Calculated properties

crystal & space group & functional & highest zone-centre vibrational frequency including the LO shift [1/cm] \\
\hline
Fe₉Ti₇O₂₄ & P1 & r2SCAN+U+rVV10, with HSE06's ε∞ & 754 \\